Compound, Space group, Theory, Result
MnTi₄N₅, #87, r²SCAN, elastic modulus c11 487 GPa; elastic modulus c12 174 GPa; elastic modulus c13 133 GPa; elastic modulus c33 549 GPa; elastic modulus c44 176 GPa; elastic modulus c66 168 GPa
MoCoRh₂, #63, r²SCAN, elastic modulus c11 493 GPa; elastic modulus c12 150 GPa; elastic modulus c13 133 GPa; elastic modulus c22 432 GPa; elastic modulus c23 188 GPa; elastic modulus c33 469 GPa
C4HN5, P21/c, r2SCAN+rVV10, elastic modulus c46 0.6 GPa
C₂₀H₁₀F₂N₂O₂, #2, r2SCAN+rVV10, elastic modulus c44 11.5 GPa; elastic modulus c55 6.6 GPa; elastic modulus c66 3.7 GPa; elastic modulus c14 -0.5 GPa; elastic modulus c15 2.4 GPa; elastic modulus c16 0.4 GPa
Ca₄MgAg₃, #123, r²SCAN, elastic modulus c11 54.3 GPa; elastic modulus c12 23.3 GPa; elastic modulus c13 28.3 GPa; elastic modulus c33 48.3 GPa; elastic modulus c44 13.3 GPa; elastic modulus c66 9.9 GPa
Sc4GaAsSe2, P2/m, r²SCAN, elastic modulus c46 19.4 GPa
YTiGe, #129, r²SCAN, elastic modulus c11 150 GPa; elastic modulus c12 81.0 GPa; elastic modulus c13 46.6 GPa; elastic modulus c33 176 GPa; elastic modulus c44 61.5 GPa; elastic modulus c66 95.5 GPa
CrSi2, Fddd, r²SCAN, elastic modulus c44 154 GPa; elastic modulus c55 182 GPa; elastic modulus c66 185 GPa
Ca2ZnN2, C2/m, r²SCAN, elastic modulus c46 4.4 GPa
Sc2CoPdC, P4/mmm, r²SCAN, elastic modulus c11 258 GPa; elastic modulus c12 61.1 GPa; elastic modulus c13 61.3 GPa; elastic modulus c33 360 GPa; elastic modulus c44 42.5 GPa; elastic modulus c66 51.1 GPa
Li₄(O₂)₉, #14, r²SCAN, elastic modulus c11 43.5 GPa; elastic modulus c12 6.5 GPa; elastic modulus c13 11.6 GPa; elastic modulus c22 10.4 GPa; elastic modulus c23 8.9 GPa; elastic modulus c33 16.4 GPa
monazite-type SrSeO₄, -, r²SCAN, elastic modulus c11 126 GPa; elastic modulus c12 30.7 GPa; elastic modulus c13 33.9 GPa; elastic modulus c22 118 GPa; elastic modulus c23 37.2 GPa; elastic modulus c33 107 GPa
YTiSi₂O₇, #5, r2SCAN+U, elastic modulus c46 24.2 GPa
BaAgF₆, #2, r²SCAN, elastic modulus c24 3.8 GPa; elastic modulus c25 4.5 GPa; elastic modulus c26 2.5 GPa; elastic modulus c34 10.4 GPa; elastic modulus c35 2.7 GPa; elastic modulus c36 7.0 GPa
ZrFe₃Ge₂, #194, r²SCAN, elastic modulus c11 226 GPa; elastic modulus c12 152 GPa; elastic modulus c13 66.4 GPa; elastic modulus c33 207 GPa; elastic modulus c44 77.8 GPa
GeSi, #12, r²SCAN, elastic modulus c44 43.0 GPa; elastic modulus c55 61.3 GPa; elastic modulus c66 61.2 GPa; elastic modulus c15 -0.3 GPa; elastic modulus c25 -0.1 GPa; elastic modulus c35 -1.2 GPa
HfZr₃Ga₂, #42, r²SCAN, elastic modulus c44 44.6 GPa; elastic modulus c55 88.7 GPa; elastic modulus c66 86.3 GPa
Ca2Ni3IrGe4, P-4m2, r²SCAN, elastic modulus c11 185 GPa; elastic modulus c12 64.3 GPa; elastic modulus c13 93.5 GPa; elastic modulus c33 188 GPa; elastic modulus c44 66.4 GPa; elastic modulus c66 57.2 GPa
brandtite (Ca₂Mn(AsO₄)₂·2H₂O), -, r2SCAN+U, elastic modulus c46 2.0 GPa
MgInGaSe₄, #82, r2SCAN+rVV10, elastic modulus c16 2.6 GPa
Y2NiGa3, Pmm2, r²SCAN, elastic modulus c44 53.6 GPa; elastic modulus c55 57.3 GPa; elastic modulus c66 61.4 GPa
Mn₃SiS₂F₆, #5, r2SCAN+U, elastic modulus c44 38.8 GPa; elastic modulus c55 25.2 GPa; elastic modulus c66 27.2 GPa; elastic modulus c15 6.4 GPa; elastic modulus c25 -3.7 GPa; elastic modulus c35 7.2 GPa
beta-NbPd₃, -, r²SCAN, elastic modulus c44 78.0 GPa; elastic modulus c55 79.8 GPa; elastic modulus c66 64.1 GPa
Sc₄NiPt₂Ag, #166, r²SCAN, elastic modulus c11 188 GPa; elastic modulus c12 99.9 GPa; elastic modulus c13 92.7 GPa; elastic modulus c33 184 GPa; elastic modulus c44 36.4 GPa; elastic modulus c14 -6.0 GPa